First-principles data

defect chalcopyrite zinc indium telluride by r²SCAN+rVV10 -> minimum optical phonon frequency at q = 0 51 cm-1, ω_max(Γ) with LO–TO splitting 194 cm-1, maximum eigenvalue of the total (electronic + ionic) static dielectric tensor 11.9
CdNi4Yb (#216), (331) face by r²SCAN -> surface energy σ 1.80 J/m^2
InSc (#123) by r²SCAN -> bulk modulus B 72 GPa
CuPd4 (#87) by r²SCAN -> bulk modulus B 180 GPa